Simulation summary

| Compound | Symmetry | Case | Functional | Remark | Result | experiment |
|---|---|---|---|---|---|---|
| TiTaCo₂Al₄ | Pmm2 | V(Ta)[0], calculated in a cell of 32 atoms | HSE06 | - | mean density of states in a window of roughly ±0.4 eV centred on EF 0.295 states/eV per atom | - |
| K2MnHgCl6 | P-1 | (110) surface, 7.2 Å film | PBEsol | not the ground state | maximum spin magnetic moment on a single atom 4.211 Bohr magnetons | - |
| (110)-oriented BaY₂Ag₃ surface | P4/mmm | 5.2-Å-thick slab | r²SCAN | - | WF 2.75 eV | - |
| Ru₆Co₈CuAg | P1 | - | r²SCAN | - | magnetic moment 0.97 μB/atom | - |
| (001)-oriented IrInO₄ surface | P2/c | 5.3-Å-thick slab | SCAN+rVV10 | - | EA 5.97 eV | - |
| (010)-oriented Ca₃Pd₂Sn₃ surface | C2/m | 6.9-Å-thick slab | HSE06 | - | WF 3.80 eV | - |
| (112̄0)-oriented RhCoNiAl₃ surface | P3m1 | 4.1-Å-thick slab | PBEsol | - | magnetic moment 0.00 μB/atom | - |
| Ru₃Co₆Cu₅ | P3m1 | Rh(Co) (site 5 of 6), 5.56% Rh-doped | r²SCAN | - | mean density of states in a window of roughly ±0.4 eV centred on EF 0.810 states/eV per atom; DOS spin polarization near EF -22.09 %; maximum spin magnetic moment on a single atom 1.966 Bohr magnetons | - |
| Pd₄Cu₃Sn₂ | C2/m | - | PET-MAD-S 1.6 (machine-learned potential) | - | V/N 15.0 Å³ per atom | - |
| Mg4Sn3Ge3O16 | P3m1 | - | HSE06 | - | calculated largest energy gap near the Fermi level 4.206 eV; calculated HOMO-LUMO energy gap ΔEHL 4.206 eV | - |
| AlB₂PAs₂ | Imm2 | Si(As), 1 out of 18 | r²SCAN | - | calculated largest energy gap near the Fermi level 0.793 eV; calculated HOMO-LUMO energy gap ΔEHL 0.000 eV | - |
| Ca₂Pd₇GaP₃ | I4̄m2 | Pd(P)[0] (4-fold site), calculated in a cell of 26 atoms | HSE06 | - | mean density of states in a window of roughly ±0.4 eV centred on EF 0.312 states/eV per atom | - |
| Nb₂W₂S₅Se₃ | P1 | As(Se) (site 3 of 3), 1 out of 6 | PET-OMAD-S (machine-learned potential) | doubtful: it includes the strain energy of another functional's geometry | substitution energy 1.14 eV | - |
| GaN | P4₂/mnm | In(Ga), 1 out of 16 | PBEsol | - | calculated largest energy gap near the Fermi level 1.656 eV; calculated HOMO-LUMO energy gap ΔEHL 1.656 eV | undoped GaN (P63mc): band gap 3.42 eV (direct) |
| Ti6NiAl2 | P-62m | neutral Ti vacancy (13-fold site), 27-atom cell | HSE06 | - | mean density of states in a window of roughly ±0.4 eV centred on EF 0.620 states/eV per atom | - |
| (001)-oriented Pd₇Cu₄In surface | P1̄ | 6.6-Å-thick slab | WC | doubtful | WF 5.04 eV | - |
| Zr4GaSnC2 | P-6m2 | (11-20) surface, 8.3 Å film | PBEsol | - | mean density of states in a window of roughly ±0.2 eV centred on EF 0.587 states/eV per atom | - |
| TaW3Se8 | Imm2 | Br substituting for Se (site 4 of 4), 1 in 16 | r2SCAN+D3(BJ) | - | mean density of states in a window of roughly ±0.4 eV centred on EF 0.184 states/eV per atom | - |
| Ca₃Hg₂AsP₃ | Cm | - | LDA | doubtful: it includes the strain energy of another functional's geometry | ΔE_mix vs. C2/m Ca₃Hg₂As₄ and C2/m Ca₃Hg₂P₄ 9.131 meV per atom | - |
| FeCo₂S₄ | I4₁/amd | Cu(Fe), 1 out of 4 | r2SCAN+rVV10 | - | mean density of states in a window of roughly ±0.4 eV centred on EF 0.623 states/eV per atom | - |
| (001)-oriented HfPtPd₂ surface | Cmcm | 6.9-Å-thick slab | HSE06 | - | mean density of states in a window of roughly ±0.2 eV centred on EF 0.309 states/eV per atom | - |
| Sc₈RuCu₂ | C2/m | - | r²SCAN | - | enthalpy of formation -0.29 eV/atom | - |
| TiMo₂Se₆ | P3m1 | Te(Se) (site 6 of 6), 1 out of 24 | optB88-vdW | doubtful: it includes the strain energy of another functional's geometry | substitution energy 0.76 eV | - |
| Zr₂Ti₆Si₇Ge | Cm | Zr(Ti)[0] (site 5 of 5), 32-atom simulation cell, with respect to the elemental phases | r²SCAN | - | formation energy E_f -0.37 eV | - |